DFT results

[r²SCAN] ErFe₄Al₉Si₆ (P4₂/nmc, no. 137): Er 5d electron count per atom (filled states) = 2.5, normalized first moment of the occupied Er 5d projected density of states about EF = -3.30 eV, Fe 3d electron count per atom (filled states) = 7.2, normalized first moment of the occupied Fe 3d projected density of states about EF = -1.75 eV, Al 3p electron count per atom (filled states) = 2.1, normalized first moment of the occupied Al 3p projected density of states about EF = -4.42 eV